DFT results

1. B1-phase AlN with Be occupying 16.7% and Ge occupying 16.7% of cation sites, stress-free, one quasi-random Al32Be8Ge8N48 cell: r2SCAN+rVV10 effective coordination number around Al 5.9, average bond length of Al 2.015 Å, effective coordination number around Ge 5.9, average bond length of Ge 1.996 Å, effective coordination number around Be 3.1, average bond length of Be 1.773 Å
2. Ga-Lu codoped zincblende AlN with 12.5% and 12.5% of the cations replaced, respectively, stress-free, one quasi-random Al36Ga6Lu6N48 cell: r2SCAN+rVV10 effective coordination number around Al 4.0, average bond length of Al 1.902 Å, effective coordination number around Lu 4.0, average bond length of Lu 2.138 Å, effective coordination number around Ga 4.0, average bond length of Ga 1.959 Å
3. wurtzite Al$_{0.67}$Sc$_{0.33}$N alloyed with Mg and Si at 2.08% and 2.08% of the cation sites, respectively, stress-free, one quasi-random Al30Sc16SiMgN48 cell: r2SCAN+rVV10 effective coordination number around Al 4.0, average bond length of Al 1.906 Å, effective coordination number around Sc 4.0, average bond length of Sc 2.072 Å, effective coordination number around Mg 4.0, average bond length of Mg 2.058 Å
4. B1-phase Al$_{0.67}$Sc$_{0.33}$N with Ca occupying 4.17% and Ti occupying 4.17% of cation sites, stress-free, one quasi-random Al28Sc16Ti2Ca2N48 cell: r2SCAN+rVV10 effective coordination number around Al 5.7, average bond length of Al 2.076 Å, effective coordination number around Sc 5.9, average bond length of Sc 2.173 Å, effective coordination number around Ca 5.9, average bond length of Ca 2.268 Å
5. P21/c monoclinic phase of Hf$_{0.5}$Zr$_{0.5}$O$_2$ with Al dopants on 12.5% of cation sites and Mo co-dopants on 6.25%, stress-free, one quasi-random Hf13Zr13Al4Mo2O64 cell: r2SCAN+rVV10 effective coordination number around Al 4.9, average bond length of Al 1.898 Å, effective coordination number around Hf 6.4, average bond length of Hf 2.115 Å, effective coordination number around Zr 6.4, average bond length of Zr 2.121 Å